Simulation summary

| Compound | Space group | Case | Method | Result |
|---|---|---|---|---|
| Al3Ni | No. 63 | - | r²SCAN | average DOS within approximately ±0.2 eV of the Fermi level 0.274 states/eV per atom |
| AlPtSr2 | No. 160 | uniaxially strained by +1% along [11-20] | GGA-PBEsol | average DOS within approximately ±0.2 eV of the Fermi level 0.822 states/eV per atom; mean Fermi velocity ⟨v_F⟩ 4.100 10⁵ m/s; strain energy E_s 0.187 meV atom⁻¹; σ_uniaxial (tensile > 0) 0.206 GPa |
| BiCdAg | No. 12 | lattice parameters set to AgZnBi values | r²SCAN | average DOS within approximately ±0.2 eV of the Fermi level 0.269 states/eV per atom |
| RuTa3 | No. 225 | - | HISS | average DOS within approximately ±0.2 eV of the Fermi level 0.569 states/eV per atom; mean Fermi velocity ⟨v_F⟩ 4.901 10⁵ m/s |